Computed values

| formula | space group | system | theory | remark | result | experiment |
|---|---|---|---|---|---|---|
| CaAuZn₃(110) surface | Cmcm | film 5.1 angstroms in thickness | PBEsol | doubtful | density of states within about 0.2 eV of the Fermi level 0.460 states/eV per atom | - |
| hematite (Fe₂O₃) | - | - | AM05 | - | magnetic moment 1.45 μB per atom | saturation moment per atom 0.002 μB (α (hematite), in a saturating field, along perpendicular to [111], weak ferromagnetic moment of canted antiferromagnet) |
| Sc7CBr12 | R3 | I substituting for Br (site 3 of 4), 1 in 24 | HSE06 | doubtful: the cells may differ in a second way, such as a distortion that only some of them made, so their differences needn't come from the stated change | substitution energy 0.65 eV | - |
| TaNb₂ReS₈ | Imm2 | - | rev-vdW-DF2 | - | density of states within about 0.4 eV of the Fermi level 0.391 states/eV per atom | - |
| Pb₂CdO₂I₂ | C2/m | free-standing 2D crystal, 1-layer-thick film | LDA | doubtful | hole mass (harmonic mean over directions) 0.468 m_e | - |
| La2Cu9Mn3As7 | P-6 | Ba substituting for La (18-fold site), 1 in 4 | PBEsol | not the ground state | density of states within about 0.4 eV of the Fermi level 0.380 states/eV per atom; spin polarisation near the Fermi level -10.83 %; net spin moment of the cell 24.55 μB; largest spin moment on one atom 3.686 μB | - |
| SrCa₂Au | P4/mmm | Li on the Au site (Li_Au), 1 of 8 replaced | HISS | - | density of states within about 0.4 eV of the Fermi level 0.746 states/eV per atom | - |
| Y₂RhZn₆ | P3̄m1 | - | r2SCAN | - | volume 17.4 Å³ per atom | - |
| Cs3Cl2Br | P-3m1 | (10-10) surface, 8.6 Å film | PBEsol | - | theoretical smallest direct gap 3.624 eV | - |
| RuCoNiAl | I4̄m2 | - | HSE06 | - | theoretical band gap 0.00 eV | - |
| Zr₂TiN(010) surface | Immm | film 4.1 angstroms in thickness | r2SCAN+SOC | - | density of states within about 0.2 eV of the Fermi level 0.651 states/eV per atom | - |
| Hf₃GeO₈ | P2/m | neutral Hf vacancy defect (Vac_Hf) (site 2 of 2), calculated in a cell of 24 atoms | HLE16 | - | theoretical widest gap near the Fermi level 1.958 eV; theoretical gap between filled and empty levels 0.403 eV | - |
| Cs₂TaBr₆(110) surface | Fm3̄m | film 11.3 angstroms in thickness | r2SCAN | - | work function 3.78 eV | - |
| NaLi₂AgI₄ | I4̄2m | - | PBEsol | - | theoretical band gap 3.06 eV | - |
| TiNb5Ge2 | Amm2 | - | BEEF-vdW | doubtful: it includes the strain energy of another functional's geometry | energy of mixing from Ti3Ge and Nb3Ge in the Cmcm structure 23.58 meV/atom | - |
| TiGeTe₆ | C2/m | - | rev-vdW-DF2 | - | electron effective mass 0.13 electron masses | - |
| Rh₃Ga(311) surface | Pm3̄m | film 11.4 angstroms in thickness | r2SCAN | - | mean distance to the nearest neighbour 2.588 Å; distance between the film's outermost nuclei 10.08 Å; shortest distance between two atoms 2.533 Å | - |
| FeMnCo2Ni8 | P-31m | - | r2SCAN | - | volume 10.9 Å³ per atom | - |
| Sn5As4P | I4/mmm | (001) surface, 14.2 Å film | HSE06 | doubtful | density of states within about 0.2 eV of the Fermi level 0.321 states/eV per atom | - |
| rhombohedral BaBiO3 | R-3 | Ir substituting for Bi (site 2 of 2), 1 in 8 | r2SCAN+D3(BJ) | - | theoretical gap between filled and empty levels 0.000 eV | - |
| Mg₂Cd₃Zn₃O₈ | Pm | neutral Mg self-interstitial (Mgᵢ), relative to the pure elements, supercell of 32 atoms | SevenNet-l3i5 (machine-learned potential) | - | formation energy -0.25 eV | - |
| Zr₂GaN | R3m | - | HISS | - | density of states within about 0.2 eV of the Fermi level 0.297 states/eV per atom; mean Fermi velocity 6.046 10⁵ m/s | - |
| CoNiTe4 | C2/m | (010) surface, 7.7 Å film | AM05 | - | density of states within about 0.2 eV of the Fermi level 0.587 states/eV per atom | - |
| BaAs₂P | C2/m | - | SOGGA11 | doubtful: the gap is so narrow that the bands may be inverted | electron effective mass 0.39 electron masses | - |
| CsNa2H2F | Immm | (010) surface, 11.5 Å film | r2SCAN+rVV10 | - | electron affinity 0.49 eV | - |
| wurtzite InP | P6₃mc | Te on the In site (Te_In), 1 of 24 replaced | r2SCAN | - | net spin moment of the cell 1 μB; largest spin moment on one atom 0.270 μB | - |
| Hf₅Zr₃C₈ | P3m1 | Ta on the Zr site (Ta_Zr) (site 2 of 3), 1 of 9 replaced | PET-OMat-S (machine-learned potential) | - | substitution energy 0.18 eV | - |
| TiSnSSe₃ | Cm | free-standing 2D crystal, 1-layer-thick film | r2SCAN+D3(BJ) | - | formation energy -0.78 eV per atom | - |
| SiO2 | P1 | Pd substituting for Si (site 2 of 4), 1 in 8 | PET-OMat-S (machine-learned potential) | - | substitution energy 10.15 eV | - |
| D019 Fe₃Ga | - | Li on the Ga site (Li_Ga), 1 of 6 replaced | PBEsol | - | density of states within about 0.4 eV of the Fermi level 0.898 states/eV per atom; spin polarisation near the Fermi level -1.32 %; net spin moment of the cell 38.15 μB; largest spin moment on one atom 2.203 μB | - |
| CaFeIrP₂ | I4̄m2 | S on the P site (S_P), 1 of 10 replaced | LDA | doubtful: it includes the strain energy of another functional's geometry | substitution energy 1.26 eV | - |
| Ni₂ZnAl₂ | P3̄m1 | neutral Al vacancy defect (Vac_Al), relative to the pure elements, supercell of 30 atoms | r2SCAN | - | formation energy 3.26 eV | - |